Simulation summary

otherwise H-covered Si(001)-(2×1) with SB steps (rebonded), reaction GeH3SiH3(g) → GeH2SiH3* + H* (dissociative adsorption) at two neighbouring rebonded atoms at a step's foot (bare Si and bare Si), 4.73 nm² slab cell by HSE06-D3(BJ)//r²SCAN+rVV10 (remark: not checked against measurements) → E_ads before reaction (negative = bound) -0.65 eV, ΔE_rxn from the separated reactants to the product -2.92 eV